Task: estimate the r²SCAN ΔSCF on r²SCAN+rVV10 geometries result for a surface Hf atom (bonded to 6 O, and to Cl of the adsorbate; 1.1 Å below the adsorbate-free surface's top heavy atom) beside the adsorbed product of the step O-H* + AlMe2Cl → O-AlMeCl* + CH4 on hydroxylated monoclinic HfO<sub>2</sub> (001) facet with 7.6 μ-OH groups per nm² (coverage 0.95 per nm²) (remark: its lab check passed, but had no case like this; the product may have lower forms; less sure for a transition metal in a compound).
Answer: Hf 4f7/2 BE shift from the substrate signal 0.03 eV, ΔBE_initial(Hf 4f7/2) vs. substrate peak -0.12 eV and final-state contribution to the Hf 4f7/2 core-level shift relative to the substrate peak 0.15 eV